First-principles data

Task: estimate the rev-vdW-DF2 result for Pb3Mg2S5 (R-3m).
Answer: hole effective mass (harmonic mean over directions) 0.278 m_e

Task: estimate the DFT (PBEsol) result for GeO4Zr (No. 119) (remark: doubtful).
Answer: lattice thermal conductivity κL along c at 300 K 8.241 W/m-K

Q: What does DFT (PBEsol) give for DyCoSi3 (I4mm)?
A: The formation energy per atom is -0.77 eV/atom.

Task: estimate the HSE06 hybrid DFT result for HfIrCu2 (P4/mmm).
Answer: theoretical energy band gap 0.00 eV

Q: What does MS2 give for Sc2CdGa (Fm-3m)?
A: The theoretical energy band gap is 0.00 eV.

Q: What does HSE06 hybrid DFT give for BaCdIn3 (No. 119) (-2% uniaxial deformation along [100])?
A: The cell volume per atom is 29.2 Å³/atom.

Task: estimate the vdW-DF2 result for CdGeN2 (No. 160) (lattice parameters set to ZnGeN2 values).
Answer: density of states within about 0.2 eV of the Fermi energy 0.145 states/eV per atom

Q: What does r2SCAN meta-GGA give for Al2C4TiV5 (No. 156)?
A: The density is 5.015 g/cc, the average nearest-neighbor distance ⟨dNN⟩ is 2.142 angstrom, the unit-cell edge length a is 2.938 angstrom, the c-axis lattice parameter is 17.93 angstrom and the mean radius of the first coordination shell around the vanadium site is 2.048 angstrom.

Q: What does r²SCAN+D3(BJ) give for GeSc2Se6Si (No. 146)?
A: The conduction-band effective mass is 0.91 m_e.

Q: What does HSE06 hybrid DFT give for ZnTe (P63mc) (at 2 GPa)?
A: The theoretical energy band gap is 2.37 eV.
When ZnTe (F-43m) at ambient pressure is measured, the band gap is 2.26 eV (bulk).

Q: What does DD-PBE0 give for PbSn4O9 (C2)?
A: The theoretical energy band gap is 4.46 eV.

Q: What does DFT-LDA give for AlNi4Sb (No. 216)?
A: The formation energy per atom is -0.14 eV/atom.

Q: What does HSE06 hybrid DFT give for γ'-CMo (No. 194) (lattice parameters set to MoN values)?
A: The minimum optical phonon frequency ω_min at the Γ point (imaginary modes negative) is 163.9 cm-1.

Task: estimate the MACE-MPA-0 (machine-learned potential) result for N2SiZn (No. 156) (remark: without LO-TO splitting).
Answer: highest optical phonon frequency at Γ 963 cm-1

Q: What does HSE06 hybrid DFT give for Y2C electride (R-3m)?
A: The density of states within about 0.2 eV of the Fermi energy is 0.556 states/eV per atom and the average vF is 2.091 10⁵ m/s.

Q: What does DFT (PBEsol) give for In3LaLu2 (No. 123)?
A: The K0 is 63 GPa.

Q: What does DFT (PBEsol) give for Au3C6Li2Na (No. 155)?
A: The hole effective mass (harmonic mean over directions) is 1.153 m_e, the isotropic shear modulus μ (Hill approximation) is 20.36 GPa, the polycrystalline Young's modulus (Hill) is 52.07 GPa, the Γ-point frequency of the computational cell's topmost phonon branch is 1992 cm-1, the mixing energy relative to LiAuC2 and NaAuC2 in the P-6m2 structure is 1.236 meV atom⁻¹ and the Poisson's ratio (Voigt–Reuss–Hill average) is 0.279.

Q: What does r2SCAN meta-GGA give for BBrMg2N2 (No. 15)?
A: The theoretical Eg (direct) is 4.412 eV.

Q: What does r2SCAN meta-GGA give for ScAgGa (P-6m2) (+0.75% uniaxial strain along [1-100])?
A: The unit-cell edge length a is 4.488 angstrom, the c-axis lattice parameter is 3.188 angstrom, the density is 6.679 g/cc, the average nearest-neighbor distance ⟨dNN⟩ is 2.731 angstrom, the distance from gallium to the closest atom in its first coordination shell is 2.581 angstrom and the longest Ga–X distance (X = first-shell neighbor) is 2.591 angstrom.

Q: What does r2SCAN meta-GGA give for In6AlAs6P (R3m)?
A: The conduction-band effective mass is 0.03 m_e.

Task: estimate the DFT (PBEsol) result for Cu2O5Zn3 (No. 160) (lattice parameters set to Cd2Zn3O5 values).
Answer: density of states within about 0.2 eV of the Fermi energy 0.650 states/eV per atom

Task: estimate the DFT (PBEsol) result for CmNi2 (No. 227) (remark: not the ground state).
Answer: density 13.73 g/cc, average nearest-neighbor distance ⟨dNN⟩ 2.641 angstrom, unit-cell edge length a 7.064 angstrom and mean Ni-site bond distance (CN = 6) 2.498 angstrom

Task: estimate the DD-PBE0 result for F4KSc (No. 123) (lattice parameters set to ScAgF4 values).
Answer: theoretical Eg (direct) 10.88 eV

Q: What does HSE06 hybrid DFT give for FeCoPt2Ni4 (C222)?
A: The density of states within about 0.4 eV of the Fermi energy is 0.311 states/eV per atom, the spin polarisation of the electronic states near the Fermi level is -38.52 %, the largest local magnetic moment (spin contribution) is 3.588 Bohr magnetons and the mixing energy relative to CoPtNi2 and FePtNi2 in the I-4m2 structure is -5.284 meV atom⁻¹.